ZnInGaO4 (indium gallium zinc oxide) (space group R3m, #160), Pt_Ga, ordered model, charge q = 0, spin moment 1 μ_B
functional: PBEsol
remark: its small supercell probably lowers the symmetry
4th shortest Pt–O interatomic distance: 2.03 angstrom
bond-stretching force constant k between Pt and its 4th closest O atom: 10.2 eV/Å²
5th shortest Pt–O interatomic distance: 2.16 angstrom
bond-stretching force constant k between Pt and its 5th closest O atom: 5.6 eV/Å²

MoN (space group Pnma), Cl migration by the interstitial mechanism, at rest Cl takes a site of N and pushes that atom out, at the highest saddle for diffusion in three dimensions, Cl next to 4 Mo and 5 N, host Mo/N displaced off the lattice sites
functional: r2SCAN
remark: rough, from a coarse k-mesh
defect relaxation volume: 25.2 Å3

Si(110):H (1 H per top Si), etch step (*Si)(*SiH)2Si(OCH3) + H2O(g) → (*Si)(*SiH)Si(OCH3)(OH) + *SiH2 (H2O breaking the Si-Si chain bond), 1.25 nm² surface cell
functional: rev-vdW-DF2//r2SCAN+rVV10
remark: r2SCAN+rVV10 missed its lab check on barriers
activation energy from the adsorbed state: 1.97 eV
E_TS (relative to separated reactants): 1.78 eV
reverse activation barrier: 1.41 eV
overall forward barrier (maximum energy rise between any two states in reaction order): 1.97 eV

intermetallic Ni2Al3 (space group P-3m1, #164), He interstitial migration
functional: PBEsol on rescaled r2SCAN geometries
remark: not checked against measurements
diffusion barrier in the (001) plane without zero-point correction: 2.39 eV
ZPE-corrected (001) in-plane migration barrier (ZPE from r2SCAN): 2.35 eV

bare (110)-oriented NiAl surface, ordered monolayer of the carboxylic acid C13H23F3O2 (R-COOH → RCOO* + ½ H2, R = 12,12,12-trifluorododecyl), surface density 2.89 molecules per nm², 1 in each cell
functional: rev-vdW-DF2
number of gauche torsions along the tails, N_g: 0 per cell
average number of bonds formed with the substrate: 2 per molecule
mean O_ads–Al_surf bond length: 1.90 angstrom

rock-salt magnesium oxide, Ti_Mg-H_i, charge 0, spin 1/2, about Cs symmetry, nucleus: O with 1 H at 2.01 Å, 5 Mg at 2.01 to 2.26 Å and 1 Ti at 2.15 Å, 2.15 Å from the atom with the most spin, mean of 2 alike
functional: HSE06
oxygen-17 hyperfine interaction tensor eigenvalue closest to zero: -1.14 MHz
principal component of A(¹⁷O) with the second-largest magnitude: 7.08 MHz
¹⁷O HFC principal value A_ii (greatest in magnitude): 8.17 MHz
core correction A_1c to the ¹⁷O Fermi-contact hyperfine coupling: 0.34 MHz

a-In–Ga–Zn–O with cation ratio In:Ga:Zn = 1:4:1, O atom (of a hydroxyl; neighbours Ga at 2.01 Å (which has 5 O), Ga at 2.12 Å (6 O), In at 2.26 Å (5 O); H at 0.989 Å; 0.99 Å from the defect) at interstitial H (charge +1; as a hydroxyl; nearest metals Ga at 2.4 Å, Ga at 2.5 Å, Ga at 2.6 Å, Ga at 2.6 Å and In at 2.7 Å)
functional: r2SCAN with half a core hole
remark: such values missed their lab check; a learned potential made the glass
oxygen K-edge absorption threshold shift ΔE relative to the same atom in the absence of the defect: 2.08 eV
change in oxygen K-edge X-ray absorption centroid energy from that of the same atom without the defect: 1.48 eV

amorphous SiO2 between W(110) electrodes with 1.8 more O per nm², W atom (bonded to 1 O at 2.16 Å, 1 Si at 2.61 Å and 8 W at 2.65 to 3.25 Å; 2.0 Å from the defect's centre; in the electrode's outer plane) at an O vacancy (1.7 Å into the amorphous SiO2 from the electrode's outer plane) in a stack
functional: r2SCAN
remark: one small model of the interface; the stack has a lower, rebuilt form
Bader charge on W in the ground state: 0.22 e